Simulation summary

When AlTiBiLaO6 (No. 146) is calculated with HSE06, the volume is 12 Å^3/atom.
We ran r2SCAN on Au5V (No. 123) (remark: not the ground state; doubtful; without LO-TO splitting) and found that its highest phonon wavenumber at q = 0 (without LO–TO splitting) is 244 cm^-1.
When BiIrTi6 (No. 200) ((001) biaxial strain, ε = +1%) is calculated with HSE06, the volume is 17 Å^3/atom.
We ran r2SCAN on Rb2Po (No. 139) and found that its highest Gamma-point phonon wavenumber of the calculated cell is 85.08 cm^-1.
When Ru2NbZr (No. 123) is calculated with SCAN+rVV10, the electronic density of states near the Fermi level (within about 0.2 eV) is 0.918 states/eV per atom and the average Fermi velocity is 2.880 10⁵ m/s.
When TiGeTe4 (No. 18) is calculated with PBEsol, the calculated band gap is 0.0 eV.
We ran r2SCAN on MoLaN3 (No. 26) and found that its lattice parameter a is 3.889 Å, its unit cell dimension b is 5.757 Å, its c-axis length is 5.980 Å, its density ρ is 6.868 g/cm³, its mean NN distance is 1.978 Å and its shortest center-to-vertex distance in the Mo coordination polyhedron is 1.794 Å.
When CuAgTi2 (No. 99) is calculated with PBEsol, the Debye temperature derived from elastic moduli is 393.5 K.
When MgCa2Ba (No. 123) is calculated with r2SCAN-L, the volume is 41 Å^3/atom.
We ran WC on Ni2Pd3Mg (No. 164) and found that its electronic density of states near the Fermi level (within about 0.2 eV) is 1.260 states/eV per atom, its spin polarization near the Fermi level is -64.48 % and its highest spin magnetic moment among all atomic sites is 0.602 Bohr magnetons.
We ran r2SCAN+D3(BJ) on SnZr2S2Se4 (C2) and found that its lowest optical-branch frequency at the BZ center (negative for an imaginary mode) is 45.85 cm^-1.
When TiWVC3 (P3m1) is calculated with r2SCAN, the lowest optical-branch frequency at the BZ center (negative for an imaginary mode) is 104.5 cm^-1.
When Pb3TeO4I2 (No. 38) is calculated with r2SCAN (remark: doubtful), the directionally averaged hole effective mass (harmonic mean) is 0.839 m₀.
We ran r2SCAN+rVV10 on ordered Sn0.5Ge0.5O (No. 129) (+2% axial strain along [100] at fixed cross-section) and found that its strain-induced change in total energy is 2.263 meV atom⁻¹ and its tension-positive uniaxial stress is 2.323 GPa.
When Ga2SbAs (R3m) (4 + 4 superlattice) is calculated with PBEsol, the volume is 26 Å^3/atom.
We ran r2SCAN on ScCaS2 (No. 123) and found that its (ρλ)_ab is 15.83 10⁻¹⁶ Ω m² and its (ρλ)_c is 17.15 10⁻¹⁶ Ω m².
When Al4Pt2MoTa (No. 47) is calculated with PBEsol, the Debye temperature derived from elastic moduli is 331.2 K.
When NiCo2Ge2 (No. 160) (-1.6% [11-20] uniaxial strain) is calculated with r2SCAN (remark: without LO-TO splitting), the highest phonon wavenumber at q = 0 (without LO–TO splitting) is 286 cm^-1.
When Ir7Fe (No. 225) (at 10 GPa) is calculated with r2SCAN (remark: not the ground state), the lattice parameter a is 7.595 Å, the density ρ is 21.25 g/cm³, the mean NN distance is 2.685 Å, the shortest center-to-vertex distance in the Ir coordination polyhedron is 2.685 Å, the d_max from Ir to its first coordination shell is 2.685 Å and the volume change is -2.683 %.
We ran LDA on Ba2CN2Br2 (No. 12) (remark: doubtful) and found that its directionally averaged hole effective mass (harmonic mean) is 2.052 m₀.
When AgLa3N3 (No. 123) is calculated with r2SCAN, the electronic density of states near the Fermi level (within about 0.2 eV) is 0.300 states/eV per atom.
When unstrained Rh (Fm-3m) is measured, the band gap is 0 eV (a metal, no gap). We ran HSE03 on rhodium (No. 194) (+2% (0001) biaxial strain, out-of-plane dimension fixed) and found that its calculated band gap is 0.0 eV.
When AlOsMoLi (No. 216) ((001) biaxial strain, ε = +2.4%) is calculated with r2SCAN (remark: without LO-TO splitting), the highest phonon wavenumber at q = 0 (without LO–TO splitting) is 468 cm^-1.
When AlZnScO4 (No. 160) (+1.2% [0001] uniaxial strain) is calculated with PBEsol on HSE06 bands with spin–orbit coupling, the directionally averaged electron mobility at 300 K is 162.4 cm²/(V s), the longitudinal electron mobility (parallel to stress, 300 K) is 138.6 cm²/(V s) and the average electron mobility perpendicular to the stress at 300 K is 174.3 cm²/(V s).